First-principles data

At the r²SCAN level, F as an interstitial at the interface of Mo(110) on 4H-SiC(0001) (1.22×10¹⁴ per cm²) (remark: another sort of site lies lower; the contact is strongly strained; the reference site may not be converged; a lone dopant may differ; an idealized interface; this method failed its lab check on Si and Ge) shows a segregation energy (from the interior of 4H-SiC) of -4.32 eV, a segregation energy (from the interior of Mo) of -4.23 eV and a partition energy (inside Mo less inside 4H-SiC) of -0.09 eV.
According to r²SCAN, Br_i at the Si0.75Ge0.25/Si(110) heterointerface (0.6·10¹⁴ at./cm²) (remark: another sort of site lies lower; the alloy is an ordered stand-in) has a segregation energy (from the interior of Si) of -0.12 eV and a segregation energy (from the interior of Si0.75Ge0.25) of 0.00 eV.
At the HSE06 level, O as an interstitial at the interface of NiSi(101) on Si(111) (1.95×10¹⁴ per cm²) (remark: another sort of site lies lower; an idealized interface; the same calculation in r2SCAN failed its lab check) shows a segregation energy (from the interior of Si) of -0.58 eV, a segregation energy (from the interior of NiSi) of -3.15 eV, a partition energy (inside NiSi less inside Si) of 2.58 eV and a shift of the electron barrier (doped less clean) of 0.00 eV.
At the r²SCAN level, Y3Si5(0001)/Si(111) interface with As substituted for Si (1.3·10¹⁴ at./cm²) (remark: a lone dopant may differ; an idealized interface; this method failed its lab check) shows a segregation energy (from the interior of Si) of -0.81 eV, a segregation energy (from the interior of Y3Si5) of 0.59 eV, a partition energy (inside Y3Si5 less inside Si) of -1.39 eV and a shift of the electron barrier (doped less clean) of 0.00 eV.
At the r²SCAN level, W_Ti at the C49-TiSi2(010)/Si0.5Ge0.5(001) interface (0.81·10¹⁴ at./cm²) (remark: an idealized interface; this method failed its lab check) shows a segregation energy (from the interior of C49-TiSi2) of -0.87 eV and a shift of the electron barrier (doped less clean) of -0.03 eV.
According to HSE06, Se substituting for Ge or Si at the NiSi0.5Ge0.5(010)/Si0.5Ge0.5(001) interface (1.62·10¹⁴ at./cm²) (remark: a nearly equal site gives another shift; an idealized interface; the same calculation in r2SCAN failed its lab check) has a segregation energy (from the interior of Si0.5Ge0.5) of -1.38 eV, a segregation energy (from the interior of NiSi0.5Ge0.5) of -0.66 eV, a partition energy (inside NiSi0.5Ge0.5 less inside Si0.5Ge0.5) of -0.72 eV and a shift of the electron barrier (doped less clean) of -0.05 eV.
According to r²SCAN, Si in place of Ge at the interface of NiGe(212) on Ge(001) (0.78×10¹⁴ per cm²) (remark: the contact is strongly strained; an idealized interface; this method failed its lab check) has a segregation energy (from the interior of Ge) of -0.39 eV and a segregation energy (from the interior of NiGe) of -0.06 eV.
At the HSE06 level, P in place of Si at the interface of Ti(0001) on 4H-SiC(0001) (3.05×10¹⁴ per cm²) (remark: the reference site may not be converged; a lone dopant may differ; an idealized interface; the same calculation in r2SCAN failed its lab check on Si and Ge) shows a segregation energy (from the interior of 4H-SiC) of -1.59 eV.
At the HSE06 level, F_i at the SiO2/Si0.5Ge0.5(001) heterointerface (1.62·10¹⁴ at./cm²) (remark: another sort of site lies lower; a lone dopant may differ; an idealized interface; this method failed its lab check) shows a segregation energy (from the interior of Si0.5Ge0.5) of -1.65 eV.
At the r²SCAN level, Er3Si5(11-21)/Si(001) interface with B substituted for Si (1.69·10¹⁴ at./cm²) (remark: another sort of site lies lower; a lone dopant may differ; an idealized interface; this method failed its lab check) shows a segregation energy (from the interior of Si) of -0.70 eV, a segregation energy (from the interior of Er3Si5) of -0.01 eV, a partition energy (inside Er3Si5 less inside Si) of -0.70 eV and a shift of the electron barrier (doped less clean) of -0.02 eV.
According to HSE06, WSi2(110)/Si(111) interface with Sn substituted for Si (1.95·10¹⁴ at./cm²) (remark: the contact is strongly strained; an idealized interface; the same calculation in r2SCAN failed its lab check) has a segregation energy (from the interior of Si) of -0.30 eV, a segregation energy (from the interior of WSi2) of -2.42 eV and a partition energy (inside WSi2 less inside Si) of 2.12 eV.
At the r²SCAN level, Sn in place of Si at the interface of MoSi2(110) on Si(001) (0.56×10¹⁴ per cm²) (remark: an idealized interface; this method failed its lab check) shows a segregation energy (from the interior of Si) of -0.37 eV, a segregation energy (from the interior of MoSi2) of -1.80 eV and a shift of the electron barrier (doped less clean) of -0.01 eV.